Hf₃RhCo₂ [No. 123], neutral cobalt vacancy, simulation box of 24 atoms; r2SCAN meta-GGA; average DOS within approximately ±0.4 eV of the Fermi level: 0.590 states/eV per atom; spin polarisation of the electronic states near the Fermi level: 40.92 %; total magnetization of the cell: 7.241 Bohr magnetons; largest single-site spin moment (m_max): 1.533 Bohr magnetons
Ti4PdPt3 [Fmm2]; DFT (PBEsol); average DOS within approximately ±0.4 eV of the Fermi level: 1.044 states/eV per atom; E_mix (ref. TiPt and TiPd, both Pmma): -6.767 meV atom⁻¹
cubic inverse perovskite Ba₃SnN; r2SCAN meta-GGA; average DOS within approximately ±0.4 eV of the Fermi level: 1.170 states/eV per atom
Mg4Zn3 [P63/m]; vdW-DF-cx; average DOS within approximately ±0.4 eV of the Fermi level: 0.316 states/eV per atom
Ba₅InAl₅ [No. 187], neutral carbon at an interstitial site, simulation box of 33 atoms; r2SCAN meta-GGA; average DOS within approximately ±0.4 eV of the Fermi level: 0.613 states/eV per atom
Li₂CuAs [No. 164]; DFT-LDA; average DOS within approximately ±0.4 eV of the Fermi level: 0.066 states/eV per atom
Ca2Pt6Si3 [P31m], neutral Si-on-Pt antisite (10-fold site), 33-atom cell; HISS; average DOS within approximately ±0.4 eV of the Fermi level: 0.315 states/eV per atom
Zr3Ti4As4 [Immm], Ge substituting for As (8-fold site), 25% Ge; optB88-vdW; average DOS within approximately ±0.4 eV of the Fermi level: 0.778 states/eV per atom
D022 TaPd₃ [No. 139]; HSE12s; average DOS within approximately ±0.4 eV of the Fermi level: 0.289 states/eV per atom
ScAu₄ [No. 12]; r2SCAN+rVV10 (remark: doubtful: the average over energy may be far from the value at the Fermi level itself, and can even change the other way); average DOS within approximately ±0.4 eV of the Fermi level: 0.261 states/eV per atom
Zr₂Ni₂P₃ [No. 2], gold substituting for nickel (site 1 of 2), substitution level 1/8; WC; average DOS within approximately ±0.4 eV of the Fermi level: 0.439 states/eV per atom
Ag₂Cu [No. 156]; r2SCAN meta-GGA; average DOS within approximately ±0.4 eV of the Fermi level: 0.262 states/eV per atom
Ba3AuGa [Fmmm]; r2SCAN+SOC; average DOS within approximately ±0.4 eV of the Fermi level: 0.774 states/eV per atom
Hf₄NbMoC₆ [No. 38]; AM05; average DOS within approximately ±0.4 eV of the Fermi level: 0.429 states/eV per atom
LaAg₉Zn₃ [No. 2], neutral zinc vacancy (next to 10 Ag), simulation box of 26 atoms; vdW-DF-cx; average DOS within approximately ±0.4 eV of the Fermi level: 0.393 states/eV per atom
Ta₃MoS₆Se₂ [No. 44]; DFT-LDA; average DOS within approximately ±0.4 eV of the Fermi level: 0.552 states/eV per atom
HfPt₃Se₅Te₃ [No. 156], arsenic substituting for selenium (site 4 of 5), substitution level 1/15; r2SCAN meta-GGA; average DOS within approximately ±0.4 eV of the Fermi level: 0.250 states/eV per atom
MgInBi [No. 62]; v2-sregTM; average DOS within approximately ±0.4 eV of the Fermi level: 0.253 states/eV per atom
filled beta-Mn-type Mo₃Ni₂N, sulfur substituting for nitrogen, substitution level 1/4; r2SCAN meta-GGA; average DOS within approximately ±0.4 eV of the Fermi level: 0.649 states/eV per atom
YBCO-124 (Ba2YCu4O8), Co substituting for Cu (site 1 of 2), 12.5% Co; MS1; average DOS within approximately ±0.4 eV of the Fermi level: 0.214 states/eV per atom; spin polarisation of the electronic states near the Fermi level: -3.86 %; total magnetization of the cell: 2.257 Bohr magnetons; largest single-site spin moment (m_max): 1.791 Bohr magnetons
Cr₂C [No. 166], phosphorus substituting for carbon, dopant: P, 14.3%; MS-B86bl; average DOS within approximately ±0.4 eV of the Fermi level: 0.883 states/eV per atom
Ta6Ga5 [P63/mmc], Al substituting for Ga (next to 8 Ta), 1 in 20; HSE06 hybrid DFT; average DOS within approximately ±0.4 eV of the Fermi level: 0.309 states/eV per atom
Ti₃WAl₂C₂ [No. 156]; HSE03+SOC; average DOS within approximately ±0.4 eV of the Fermi level: 0.308 states/eV per atom
BaScAs [No. 129]; r2SCAN meta-GGA; average DOS within approximately ±0.4 eV of the Fermi level: 0.889 states/eV per atom